Calculated properties

formula & symmetry & system & method & remark & result \\
\hline
Li$_8$VO$_6$ & R$\bar{3}$ & +2% biaxial strain parallel to (0001), zero out-of-plane strain & DFT (PBE) & doubtful & D(E) averaged from about 0.4 eV below to about 0.4 eV above E$_F$ 0.235 states/eV per atom; spin polarization near the Fermi level 99.31 % \\
Pd9In2Sn & P-3m1 & - & WC & doubtful & D(E) averaged from about 0.4 eV below to about 0.4 eV above E$_F$ 0.572 states/eV per atom \\
TaSi$_3$C$_4$ & P3m1 & - & DFT-LDA & - & D(E) averaged from about 0.4 eV below to about 0.4 eV above E$_F$ 0.159 states/eV per atom \\
NbSeTe & P3m1 & - & optB86b-vdW & - & D(E) averaged from about 0.4 eV below to about 0.4 eV above E$_F$ 0.752 states/eV per atom \\
ordered MoS$_{0.75}$Te$_{1.25}$ & Pm & - & PBE+D3(BJ) & - & D(E) averaged from about 0.4 eV below to about 0.4 eV above E$_F$ 0.380 states/eV per atom \\
WAsI & Pm & - & DFT-LDA & - & D(E) averaged from about 0.4 eV below to about 0.4 eV above E$_F$ 0.508 states/eV per atom \\
Pb2CGe & P3m1 & at 2 GPa & DFT-LDA & - & D(E) averaged from about 0.4 eV below to about 0.4 eV above E$_F$ 0.376 states/eV per atom \\
CrNbS4 & Cmmm & spins alternating (001) planes & revPBE & - & D(E) averaged from about 0.4 eV below to about 0.4 eV above E$_F$ 0.467 states/eV per atom; maximum local spin moment 2.615 μB; energy referenced to the state obtained from a ferromagnetic (FM) initial guess 25.08 meV per Cr atom \\